Simulation summary

We ran GGA-PBEsol on HfAl2Ta6C6 (space group #71) and found that its density of states N(E) averaged over approximately EF ± 0.4 eV is 0.393 states/eV per atom.